{"compound": "Ta₆O", "space_group": "C2/m, No. 12", "system": "under biaxial strain of +2.4% in the (001) plane, other dimensions fixed", "method": "DFT (r2SCAN)", "frequency of the lowest Γ-point optical mode (negative values denote imaginary frequencies) [cm^-1]": 97.11}
{"compound": "Ca₃BPO₃", "space_group": "P6₃/mmc, No. 194", "method": "PBEsol+D3(BJ)", "frequency of the lowest Γ-point optical mode (negative values denote imaginary frequencies) [cm^-1]": 88.28}